HgTlInSnBr4 [Cm] by PBEsol → electron effective mass m* 0.29 mₑ
Hf2N2S [P-3m1], +2.25% uniaxial strain along [0001], other dimensions held by PBEsol → strain energy per atom 5.575 meV per atom, uniaxial stress σ (positive in tension) 5.929 GPa